First-principles data

Formula	Space group	System	Functional	Result
MnSiO3	R-3	double counting: following, kelvin: 600	PBEsol+DMFT at 600 K	magnetic-ion contribution to the states at the poorer edge of the DMFT gap (0 if there is no gap or a wide band sets it) 0.0 %; mean long-time local moment on manganese in dynamical mean-field theory 4.8 μB
zinc-blende MnO	-	double counting: following, kelvin: 600	PBEsol+DMFT at 600 K	magnetic-ion contribution to the states at the poorer edge of the DMFT gap (0 if there is no gap or a wide band sets it) 0.0 %